Relaxed structures from a DFT study of a free-standing 0.87 nm diameter [0001] nanowire of TaSi2 (P6222); 27 atoms per repeat

They can include metastable forms, forms that only their symmetry keeps from distorting, and reference structures, such as a clean host or a free molecule. Many lattices were held, and may come from another functional.

A wire (18 Si and 9 Ta atoms), relaxed in PBEsol:
27
Lattice="6.5561 0 0 0 19.4 0 0 -9.7 16.8009" pbc="T F F"
Ta 1.147 3.819 5.123
Ta 3.252 5.825 5.078
Si 5.478 4.857 5.651
Si 2.997 8.043 6.226
Si 1.478 1.611 6.29
Si 1.063 6.12 6.349
Si 3.353 3.627 6.39
Ta 5.677 2.514 7.112
Ta 5.337 7.179 7.138
Si 1.169 3.878 7.688
Si 3.211 5.863 7.65
Si 0.942 8.436 7.67
Si 3.534 1.304 7.782
Si 5.47 4.84 8.327
Ta 3.206 8.223 8.795
Ta 1.238 1.553 8.881
Ta 3.276 3.687 9.129
Ta 1.063 6.086 9.098
Si 5.456 2.235 9.745
Si 5.31 7.245 9.814
Si 3.329 1.298 10.415
Si 1.099 3.752 10.593
Si 3.226 6.06 10.574
Si 1.799 8.058 10.861
Ta 5.283 4.724 10.982
Si 0.187 6.691 11.655
Si 3.173 3.421 11.791

A wire (18 Si and 9 Ta atoms), relaxed in PBEsol:
27
Lattice="6.5561 0 0 0 19.4 0 0 -9.7 16.8009" pbc="T F F"
Ta 1.136 3.834 5.096
Ta 3.235 5.866 5.096
Si 5.464 4.85 5.653
Si 1.442 1.636 6.297
Si 2.929 8.064 6.296
Si 3.34 3.632 6.366
Si 1.031 6.068 6.366
Ta 5.642 2.504 7.146
Ta 5.285 7.196 7.146
Si 1.156 3.851 7.652
Si 3.215 5.849 7.652
Si 3.495 1.27 7.766
Si 0.876 8.43 7.766
Si 5.464 4.85 8.339
Ta 1.22 1.546 8.899
Ta 3.151 8.154 8.899
Ta 3.271 3.671 9.077
Ta 1.1 6.028 9.077
Si 5.49 2.371 9.852
Si 5.436 7.329 9.852
Si 3.295 1.343 10.436
Si 1.075 8.357 10.436
Si 1.17 3.711 10.61
Si 3.201 5.988 10.61
Ta 5.463 4.85 10.991
Si 3.408 3.44 11.718
Si 0.963 6.26 11.718

A wire (18 Si and 9 Ta atoms), relaxed in r2SCAN:
27
Lattice="6.5561 0 0 0 19.4 0 0 -9.7 16.8009" pbc="T F F"
Ta 1.139 3.81 5.116
Ta 3.25 5.834 5.072
Si 5.48 4.871 5.631
Si 2.983 8.052 6.209
Si 1.457 1.601 6.277
Si 3.339 3.642 6.402
Si 1.067 6.106 6.36
Ta 5.663 2.521 7.103
Ta 5.332 7.184 7.117
Si 3.206 5.874 7.648
Si 0.942 8.444 7.624
Si 1.164 3.869 7.689
Si 3.522 1.297 7.759
Si 5.471 4.85 8.322
Ta 3.178 8.243 8.788
Ta 1.256 1.527 8.875
Ta 3.281 3.681 9.131
Ta 1.064 6.093 9.121
Si 5.455 2.195 9.732
Si 5.289 7.285 9.79
Si 3.328 1.302 10.454
Si 1.123 3.72 10.628
Si 3.261 6.059 10.583
Si 1.887 7.983 10.942
Ta 5.312 4.728 10.996
Si 0.093 6.807 11.637
Si 3.21 3.374 11.803

A wire (18 Si and 9 Ta atoms, net moment 1 μB), relaxed in r2SCAN:
27
Lattice="6.5561 0 0 0 19.4 0 0 -9.7 16.8009" pbc="T F F"
Ta 3.224 5.797 5.042
Ta 1.168 3.844 5.089
Si 5.477 4.865 5.638
Si 3.029 8.034 6.204
Si 1.407 1.608 6.276
Si 3.33 3.648 6.413
Si 1.069 6.099 6.377
Ta 5.634 2.512 7.108
Ta 5.356 7.189 7.134
Si 3.21 5.882 7.645
Si 0.972 8.422 7.619
Si 3.49 1.302 7.743
Si 1.156 3.86 7.679
Si 5.468 4.845 8.327
Ta 3.199 8.244 8.787
Ta 1.241 1.528 8.874
Ta 3.271 3.685 9.131
Ta 1.061 6.083 9.129
Si 5.444 2.197 9.726
Si 5.3 7.305 9.814
Si 3.332 1.308 10.443
Si 1.122 3.72 10.637
Si 3.269 6.065 10.58
Si 1.89 7.982 10.936
Ta 5.318 4.731 11.001
Si 0.1 6.811 11.654
Si 3.213 3.384 11.805
